Simulation summary

r2SCAN+rVV10//rev-vdW-DF2 predicts that the conversion of surface-bound N₂O to surface-bound N₂ and one O adatom on Mo(110) with acac preadsorbed at an areal density of 2.3 nm⁻² (1.75 nm² cell, acac: acetylacetonate) (remark: not checked against measurements; the layer rearranges into a higher form than its reference, and a lower one may exist; an adsorbed state may be short-lived; it may split as it lands; the layer has a lower arrangement that the search missed) has a reaction energy (each species adsorbed separately) of -3.34 eV.

r2SCAN+rVV10//rev-vdW-DF2 gives breakdown of CH₃OH* into CH₃* and OH* on an Ru(0001) surface carrying a preadsorbed O layer of 5.9 atoms per nm² (1.02 nm² cell) (remark: not checked against measurements) a reaction energy (each species adsorbed separately) of 0.02 eV.

optB88-vdW//rev-vdW-DF2 predicts that the reaction CH4* → CH3* + H* on Al-terminated D023-ZrAl3(110) (remark: not checked against measurements) has a reaction energy (each species adsorbed separately) of 0.11 eV.

optB88-vdW//rev-vdW-DF2 predicts that splitting of CHCCHCO* into CHCCH* + CO* on the mixed aluminum/ruthenium-terminated RuAl(110) surface (remark: not checked against measurements) has a reaction energy (each species adsorbed separately) of -0.20 eV.

rev-vdW-DF2 gives the reaction chd* → cyclo[CH2CHCHCHCHCH]* + H* on Rh(100) (chd: 1,3-cyclohexadiene) (remark: not checked against measurements) a reaction energy (each species adsorbed separately) of -0.64 eV.

rev-vdW-DF2 predicts that loss of one Br atom from adsorbed SiBrN(CH₃)₂ to the surface, forming SiN(CH₃)₂* and Br*, on Si-terminated Mo₅Si₃(110) (remark: not checked against measurements) has a reaction energy (each species adsorbed separately) of -0.68 eV.

optB88-vdW//rev-vdW-DF2 predicts that the reaction SiH2SiH2* → 2 SiH2* on Ni-terminated δ-Ni2Si(100) (axes b < a < c) precovered with 13.4 Si per nm² (1.05 nm² cell) (remark: not checked against measurements; the surface itself rearranges) has a reaction energy (each species adsorbed separately) of -0.04 eV.

ωB97M-V//r2SCAN+rVV10 with a CCSD(T) cluster correction predicts that the reaction O-H* + O-SiF3* → (O)2SiF2* + HF (later ligand exchange; following O-H* + SiF4 → O-SiF3* + HF; the grafted Si is bonded to one O of the surface) on amorphous SiO2 with 4.1 OH per nm² (1.45 nm² cell) (remark: not checked against measurements; one patch of a glass that a learned potential made) has a reaction energy (to the separated products) of 0.72 eV, a reaction energy (to the adsorbed products, before desorption) of 0.38 eV and a desorption energy of the gaseous product of 0.34 eV.

PBE0-D3(BJ) on r2SCAN+rVV10 geometries predicts that the reaction Ge-Ge + NH3 → Ge-NH2 + H-Ge of one molecule with one Ge-Ge bond in amorphous GeSe (at one 2.5 Å bond picked for a low transition state, with the attacked Ge bonded to 4 Ge, and the leaving Ge to 3 Se and 1 Ge at angles of 92°, 93° and 148° to the bond) (remark: the same calculation in r2SCAN+rVV10 missed its lab check on reaction energies; a learned potential made the glass; other bonds change too) has a reaction energy (from the free gas and the empty glass, negative if favourable) of 0.51 eV.

rev-vdW-DF2 predicts that SiCH₃* + H* → CH₄* + Si* on CoSi₂ (110), mixed Co–Si terminated surface (remark: not checked against measurements) has a reaction energy (each species adsorbed separately) of 0.59 eV.

r2SCAN+rVV10 predicts that the reaction W-O + HF → W-F + H-O of one molecule with one W-O bond in non-crystalline WO₃ (lowest found in a search over such bonds) (remark: this method missed its lab check on reaction energies; a learned potential made the glass; its cells are open ones, with large voids; the search is unsure in glasses with a metal; the attacked bond doesn't fully break) has a reaction energy (from the free gas and the empty glass, negative if favourable) of -1.43 eV.

optB88-vdW//rev-vdW-DF2 predicts that the elementary step CCHCCH(O)CH₂CH₂CC* + * → CCCH₂CH₂CH(C)O* + CHC* on Ir(100) (remark: not checked against measurements) has a reaction energy (each species adsorbed separately) of 0.09 eV.

r2SCAN+rVV10 gives the reaction CH2* → CH* + H* (decomposition of an adsorbed fragment; the group's H moves to a surface Ge atom that is two bonds from its site) bridging the two atoms of one dimer (Ge and Ge) on Ge-terminated Si(001)-2×1, otherwise clean (2.36 nm² cell) (remark: not checked against measurements) a reaction energy of 1.23 eV and a reaction energy (to the product, at the best site found) of 1.08 eV.

r2SCAN+rVV10 gives the reaction Si-Si + H2S → Si-SH + H-Si of one molecule with one Si-Si bond in hydrogenated amorphous silicon, with 10% H (modelled as H12Si108) (at one 2.36 Å bond picked as typical, with the attacked Si bonded to 4 Si, and the leaving Si to 4 Si at angles of 88°, 102° and 111° to the bond) (remark: this method missed its lab check on reaction energies; a learned potential made the glass; other bonds change too; some cells of the glass have a lower form) a reaction energy (from the free gas and the empty glass, negative if favourable) of 1.85 eV.

rev-vdW-DF2 gives bond scission in adsorbed SiH₃I yielding SiH₃* + I* on the Si/Ti-terminated (131) plane of the C54 polymorph of TiSi₂ (Miller indices for a < b < c) (remark: not checked against measurements) a reaction energy (each species adsorbed separately) of -1.10 eV.

rev-vdW-DF2 predicts that SiBrCH₃* → SiCH₃* + Br* on W(110) (remark: not checked against measurements) has a reaction energy (each species adsorbed separately) of -4.18 eV.

PBE0-D3(BJ) on r2SCAN+rVV10 geometries gives the reaction S-S + CH3OH → S-OCH3 + H-S of one molecule with one S-S bond in non-crystalline GeS₂ (at one 2.06 Å bond picked for a low transition state, with the attacked S bonded to 1 S and 1 Ge, and the leaving S to 1 S and 1 Ge at an angle of 100° to the bond) (remark: the same calculation in r2SCAN+rVV10 missed its lab check on reaction energies; a learned potential made the glass; other bonds change too) a reaction energy (from the free gas and the empty glass, negative if favourable) of 1.19 eV.

rev-vdW-DF2 gives the reaction CH3CH2CH2CH* → CH3CH2CH2C* + H* on Al/Cu-terminated θ-CuAl2(101) (remark: not checked against measurements) a reaction energy (each species adsorbed separately) of 0.41 eV.

rev-vdW-DF2 gives dissociation of adsorbed SiH₃OC(CH₃)(CHC(CH₃)(O)) into acac* and SiH₃* on Pt(111) (acac: acetylacetonate) (remark: not checked against measurements; a lower, chelated state may have been missed) a reaction energy (each species adsorbed separately) of -0.37 eV.

rev-vdW-DF2 on r2SCAN+rVV10 geometries gives the reaction B-C + HBr → B-Br + H-C of one molecule with one B-C bond in amorphous SiBCN (hydrogen content 8 at.%, cell composition Si₂₈B₂₄N₅₄C₈H₁₀) (at one 1.57 Å bond picked as typical, with the attacked B bonded to 2 N and 1 C, and the leaving C to 2 B and 2 Si at angles of 108°, 113° and 114° to the bond) (remark: the same calculation in r2SCAN+rVV10 missed its lab check on reaction energies; the glass is a bond-switching model; this glass's gap and easiest reactions may be those of defects) a reaction energy (from the free gas and the empty glass, negative if favourable) of 1.80 eV.

RPBE//rev-vdW-DF2 predicts that the reaction Zn(Me-amd)(C2H5)* → Zn(Me-amd)* + C2H5* on Ni(111) (Me-amd: N,N'-dimethylacetamidinate) (remark: this method puts whole depositions too far uphill) has a reaction energy (each species adsorbed separately) of -0.26 eV.

RPBE//r2SCAN+rVV10 predicts that the etch step (*Ge)(*Si)(*SiCl)SiCl + Cl(g) → (*Si)(*SiCl)SiCl2 + *Ge• (Cl• breaking the Si-Ge back bond, from the Si side; Ge in place of one of the site's Si neighbours) on Si(100)-(2×1) surface with every surface dimer terminated by one Cl per atom (1.18 nm² cell) (remark: not checked against measurements; other bonds change too; without the halogen atom's spin-orbit coupling) has a reaction energy (from the separated reactants to the product) of -0.84 eV.

optB88-vdW//rev-vdW-DF2 predicts that MoOCl₄* + H* -> MoOCl₃* + HCl* on Mo/Si-terminated tetragonal MoSi₂ (110) (remark: this method puts whole depositions too far uphill) has a reaction energy (each species adsorbed separately) of 0.47 eV.

HSE06-D3(BJ)//r2SCAN+rVV10 gives the etch step *ZnF2 + *O + HF(g) + H2O(g) → *ZnF2-F + *O-H + H2O(g), where F is shared with Zn and Zn (HF splitting its H-F bond over ZnF2 and O, with H2O as the proton's relay) on fluorinated wurtzite ZnO(0001), with 5.6 bridging F per nm² (1.08 nm² cell) (remark: not checked against measurements; other bonds change too; the polar slab has an unscreened field; the product isn't quite the equation's) a reaction energy (from the separated reactants to the separated products) of -0.74 eV, a reaction energy (from the separated reactants to the adsorbed products, before desorption) of -1.79 eV and a desorption energy of the gaseous product of 1.06 eV.

RPBE//rev-vdW-DF2 gives the reaction H2* → 2 H* on Al/Rh-terminated RhAl(110) precovered with 6.9 Cl per nm² (1.01 nm² cell) (remark: not checked against measurements) a reaction energy (each species adsorbed separately) of -0.22 eV.

r2SCAN on r2SCAN+rVV10 geometries predicts that the reaction Si-O + NH3 → Si-NH2 + H-O of one molecule with one Si-O bond in borosilicate glass with four B to 15 Si (modelled as Si30B8O72) (lowest found in a search over such bonds) (remark: the same calculation in r2SCAN+rVV10 missed its lab check on reaction energies; the glass is a bond-switching model) has a reaction energy (from the free gas and the empty glass, negative if favourable) of -0.12 eV.

r2SCAN+rVV10//rev-vdW-DF2 gives the reaction Cu(hfac)2* → Cu(CF3C(O)CC(CF3)O)(hfac)* + H* on Al/Cu-terminated η2-CuAl(001) (axes b < c < a) (hfac: hexafluoroacetylacetonate) (remark: this method puts whole depositions too far uphill) a reaction energy (each species adsorbed separately) of -0.08 eV.

RPBE//r2SCAN+rVV10 predicts that the etch step (*Ge)GeF3 + HF(g) + NH3(g) → *GeH + GeF4(g) + NH3(g) (HF breaking the last Ge-Ge back bond, with NH3 as the proton's relay; once the site has reacted with 2 HF) on H/Ge(111) at a coverage of one H on every top-layer Ge atom (1.25 nm² cell) (remark: not checked against measurements; may include the relief of strain in an etched pit) has a reaction energy (from the separated reactants to the separated products) of -0.24 eV, a reaction energy (from the separated reactants to the adsorbed products, before desorption) of 0.22 eV and a desorption energy of both gaseous products of -0.46 eV.

optB88-vdW//rev-vdW-DF2 gives the reaction SiHCl₃* → SiHCl₂* + Cl* on Si-terminated NiSi₂(111) precovered with 1.7 PF₃ per nm² (1.15 nm² cell) (remark: not checked against measurements; an adsorbed state may be short-lived) a reaction energy (each species adsorbed separately) of -1.09 eV.

rev-vdW-DF2 predicts that the reaction Rh(Cp)* → Rh(cyclo[CCHCHCHCH])* + H* on Si-terminated MnP-type RhSi(011) (axes b < a < c) precovered with 15.2 Si per nm² (1.58 nm² cell) (remark: this method puts whole depositions too far uphill; the surface itself rearranges; an adsorbed state may be short-lived) has a reaction energy (each species adsorbed separately) of -0.66 eV.

r2SCAN+rVV10 predicts that the reaction Si-O + HBr → Si-Br + H-O of one molecule with one Si-O bond in amorphous SiOCN (hydrogen content 11 at.%, cell composition Si₄₀O₄₀N₁₈C₁₀H₁₄) (mean over 3 typical bonds) (remark: this method missed its lab check on reaction energies; the glass is a bond-switching model; many such bonds gave no path; at some sites the attacked bond doesn't fully break) has a reaction energy (from the free gas and the empty glass, negative if favourable) of 1.58 eV.

optB88-vdW//rev-vdW-DF2 gives *Hf(NH₃)I₂ → *Hf(NH₂)I₂ + *H on the Hf/N-terminated HfN(100) facet (remark: this method puts whole depositions too far uphill) a reaction energy (each species adsorbed separately) of -1.36 eV.